DFT results

## tetragonal ScZr<sub>4</sub>Ru<sub>3</sub> [P4/mmm]
DFT-PBEsol results
ΔE<sub>f</sub>: -0.43 eV per atom

## trigonal LuMg<sub>2</sub>N<sub>2</sub> [P-3m1]
r2SCAN+rVV10 results
average volume per atom: 14.7 Å^3/atom

## SrCaAlSi2 [Pnma]
DFT-PBEsol results
magnetization M: 0.00 Bohr magnetons per atom

## rhombohedral Mn<sub>2</sub>Ni<sub>8</sub>Ga<sub>4</sub>AlSi [R-3m]
DFT-r2SCAN results
modulus of elasticity in shear: 55 GPa
Young's modulus E: 149 GPa